Computed values

| crystal | symmetry | system | method | remark | substitutional energy [eV] |
|---|---|---|---|---|---|
| full-Heusler MnCo<sub>2</sub>Ge | - | In<sub>Co</sub>, on 1 of 16 sublattice sites | r²SCAN | - | 2.63 |
| Ga<sub>7</sub>AlN<sub>5</sub>As<sub>3</sub> | P1 | P<sub>N</sub> (site 3 of 5), on 1 of 10 sublattice sites | GAM | doubtful: it includes the strain energy of another functional's geometry | -0.44 |
| Ca<sub>2</sub>Au<sub>2</sub>PSb | P3m1 | Te<sub>Sb</sub>, on 1 of 9 sublattice sites | SevenNet-l3i5 (machine-learned potential) | - | -0.89 |
| Y3Cu8Ga | Cm | Ag substituting for Cu (site 2 of 4), 1 in 24 | BEEF-vdW | doubtful: it includes the strain energy of another functional's geometry | 0.26 |
| rhombohedral GeTe | - | Ag<sub>Ge</sub>, on 1 of 16 sublattice sites | TM | doubtful: it includes the strain energy of another functional's geometry | 0.22 |
| 6R-TaSe<sub>2</sub> | - | Sr<sub>Ta</sub> (site 1 of 2), on 1 of 8 sublattice sites | rVV10 | - | 0.34 |
| Ga<sub>7</sub>AlSe<sub>5</sub>S<sub>3</sub> | P3m1 | In<sub>Ga</sub> (site 4 of 7), on 1 of 21 sublattice sites | HSE06+D3(BJ) | doubtful: it includes the strain energy of another functional's geometry | 0.23 |
| Ba3PAs | Cmmm | Se substituting for As (4-fold site), 1 in 6 | GGA-PBEsol | doubtful: it relaxed to a cell whose proportions differ from the given one's by over 8% | -1.35 |